crystal & space group & case & theory & calculated band gap [eV] \\
\hline
cubic V-Mo-Mn compound VMo₂Mn & No. 216 & - & r2SCAN meta-GGA & 0.00 \\
monoclinic Ba₂Bi₂O₂S₃ & No. 12 & (100) in-plane biaxial strain of -0.75% & HSE06 hybrid DFT & 2.29 \\